{"formula": "overall ALD reaction Mo(CH2CHCH2)4(g) + 12 HCOOH(g) → Mo(s) + 24 CO(g) + 22 H2(g)", "xc": "CCSD(T) with measured sublimation enthalpies", "reaction enthalpy at 298 K [eV]": 15.68}
{"formula": "reaction Ru(C6H6)(chd)(g) + 5 CH3CH2OH(g) → Ru(s) + 5 CH3CHO(g) + 6 C2H4(g)", "case": "chd: 1,3-cyclohexadiene", "xc": "CCSD(T) with measured sublimation enthalpies", "reaction enthalpy at 298 K [eV]": 4.27}